Simulation summary

crystal & space group & case & theory & remark & result \\
\hline
L12 Fe3Ga & - & Sc(Ga) defect, 1 in 8 & AM05 & - & density of states within about 0.4 eV of the Fermi energy 0.754 states/eV per atom; electron spin polarization in an energy window around E_F -35.20 %; net magnetic moment of the simulation cell (spin only) 54.92 μ_B; maximum local spin moment 2.306 μ_B \\
MoS3SeTa & R3m, rhombohedral & - & HISS & - & density of states within about 0.4 eV of the Fermi energy 0.301 states/eV per atom \\
BaNiP4Pd & I-4m2, tetragonal & - & DFT-PBEsol & doubtful & density of states within about 0.4 eV of the Fermi energy 0.342 states/eV per atom \\
Ge4PdPt & R-3m, rhombohedral & Ag(Pt) defect, 1 in 4 & vdW-DF-cx & - & density of states within about 0.4 eV of the Fermi energy 0.449 states/eV per atom \\
Bi2RuZr6 & P31m, trigonal & - & HSEsol & - & density of states within about 0.4 eV of the Fermi energy 0.691 states/eV per atom \\
Y2Au2Pb & P42/mnm & Sb substituting for Pb, 1 in 8 & DFT-PBEsol & - & density of states within about 0.4 eV of the Fermi energy 0.479 states/eV per atom \\
LaPSY & R3m, rhombohedral & Te(S) defect, 1 in 7 & DFT-r2SCAN & - & density of states within about 0.4 eV of the Fermi energy 0.353 states/eV per atom \\
IrCo2Ni & P4/mmm & Mn substituting for Co, 25% Mn & DFT-PBEsol & - & density of states within about 0.4 eV of the Fermi energy 1.309 states/eV per atom; electron spin polarization in an energy window around E_F 0.34 %; net magnetic moment of the simulation cell (spin only) 7.865 μ_B; maximum local spin moment 2.452 μ_B \\